Q: What does HSE06 ΔSCF on r2SCAN geometries give for the complex formed by Sc at the Ga position and Sc at the Ga position (Sc_Ga–Sc_Ga) in wurtzite GaN (charge 0, atom: Sc with 4 N at 2.05 to 2.07 Å, part of the defect) (remark: such values missed their lab check, which had only other elements)?
A: The Sc 2p BE shift referenced to the scandium-on-gallium defect with charge 0 is -0.04 eV.